DFT results

FeCoZn, (110) film, about 10 Å thick, with Ir for the outermost Co / DFT-PBEsol / net moment 1.17 μB/atom
ZrSe (I41md, tetragonal) / r2SCAN+SOC / volume 20.1 Å³/atom
TiTaAl2 (P4/mmm, tetragonal) / r2SCAN+D3(BJ) / density of states within about 0.4 eV of the Fermi level 0.548 states/eV per atom
Ta2Ni2GeSi (Pmc21, orthorhombic), (110) facet, d_slab = 9.8 Å / BEEF-vdW / calculated band gap 0.00 eV
Hf12Ga3SiC8 (C2/m, monoclinic), middle dopant pair / DFT-r2SCAN / shortest distance between the two Si atoms 6.016 Å
InAl2Sb3 (Cc, monoclinic), (010) facet, d_slab = 13.3 Å / DFT-HSE06 / electron affinity 3.83 eV
PtGeTe (Pca21), (010) surface, 12.6 Å film / DFT-r2SCAN / surface energy 0.58 J/m2
MgScGa (P63/mmc, hexagonal), (10-10) facet, d_slab = 12.3 Å / SCAN+rVV10 (remark: doubtful) / density of states within about 0.2 eV of the Fermi level 0.798 states/eV per atom
Ni3Cu3S8 (R-3m, rhombohedral), copper-site gold (Au_Cu) (6-fold site), substituted fraction x = 1/6 / rev-vdW-DF2 / density of states within about 0.4 eV of the Fermi level 0.646 states/eV per atom
Sr6Sb3O2, thin film exposing the (101) face, thickness: approx. 15 Å, indexing: ordered cell / DFT-r2SCAN / calculated band gap 0.00 eV
La2Pd4CuGa3 (P-4m2, tetragonal) / DFT-r2SCAN / density of states within about 0.4 eV of the Fermi level 0.612 states/eV per atom
Al4PAs3 (Pm, monoclinic), neutral arsenic vacancy (V_As) (site 3 of 3), 32-atom simulation cell / DFT-HSE06 / mean outward shift of the defect site's first shell of neighbours -0.238 Å / largest shift of a host atom 0.390 Å
Rb3Li2I5 (Immm), (010) surface, 12.2 Å film / DFT-HSE06 / calculated band gap 4.29 eV
Hf6ZrCN6 (R3m, rhombohedral), neutral nitrogen vacancy (V_N) (site 3 of 6), 56-atom simulation cell / OFR2 / density of states within about 0.4 eV of the Fermi level 0.295 states/eV per atom
tetragonal antiperovskite Cr3NAs, (100) facet, d_slab = 7.9 Å / PBEsol+DMFT / largest lasting moment of a d shell in the paramagnet 3.746 μB / largest instantaneous moment of a d shell 3.939 μB
Pt2Se3Te (P2/m, monoclinic) / r2SCAN+rVV10 / density of states within about 0.4 eV of the Fermi level 0.264 states/eV per atom
Cs3MnI5 (I4/mcm, tetragonal), neutral iodine vacancy (V_I) (next to 6 Cs), 36-atom simulation cell / r2SCAN+rVV10 / net spin moment of the cell 19 μB / largest spin moment on one atom 4.380 μB
Fe2SnF6 (C2/m, monoclinic) / DFT-PBEsol / volume 13.9 Å³/atom
LaPd6Te2 (Cm, monoclinic) / DFT-HSE06 / density of states within about 0.4 eV of the Fermi level 0.388 states/eV per atom
InGaSn2 (P4/mmm, tetragonal) / DFT-r2SCAN (remark: doubtful: the k-mesh, or the interpolation on it, may be too coarse) / lattice constant a 3.590 Å / lattice constant c 7.751 Å
BaSiF6 (Fm-3m, cubic), (110) facet, d_slab = 15.1 Å / r2SCAN-L (remark: doubtful: it includes the strain energy of another functional's geometry) / surface energy 0.52 J/m2
V4W5 (I4/mmm, tetragonal) / vdW-DF (remark: doubtful: it includes the strain energy of another functional's geometry) / energy of formation -0.06 eV/atom
Bi2In2Sb2Te9 (Cm, monoclinic) / HSE06+D3(BJ) / calculated band gap 0.36 eV
Ba3SnN (P63/mmc), (11-20) surface, 11.3 Å film / r2SCAN+SOC / work function 2.24 eV